DFT results

Compound  Method  Result
tin(101) [I4_1/amd] on yttrium fluorosulfide (0001) [P6_3/mmc]  r²SCAN+rVV10  shortest film–substrate distance 2.62 Å; interface dipole Δ -0.296 eV
nickel disilicide (110) [Fm-3m] on lanthanum disilicate (011) [P2_1/c]  r²SCAN+rVV10  shortest film–substrate distance 1.70 Å; interface dipole Δ 2.20 eV
tantalum(110) [Im-3m] on dysprosium oxytelluride (101) [I4/mmm]  r²SCAN+rVV10  shortest film–substrate distance 2.15 Å; interface dipole Δ 3.43 eV
Fm-3m Cu(100) on Fd-3m MgAl2O4(100)  r²SCAN+rVV10  shortest film–substrate distance 1.97 Å
magnesium(10-11) [P6_3/mmc] on dicalcium germanide (001) [Pnma]  r²SCAN+rVV10  shortest film–substrate distance 2.83 Å; interface dipole Δ 1.48 eV
silver(111) [Fm-3m] on BaPdS2(010) [Cmcm], coincidence cell 3  r²SCAN+rVV10  shortest film–substrate distance 2.62 Å; interface dipole Δ 1.31 eV
Fm-3m Ag(111) on R-3 Y6WO12(10-11)  r²SCAN+rVV10  shortest film–substrate distance 2.32 Å; interface dipole Δ 2.20 eV
Fd-3m LaMg2(110) on F-43m ZnTe(110)  r²SCAN+rVV10  shortest film–substrate distance 2.63 Å; interface dipole Δ -1.05 eV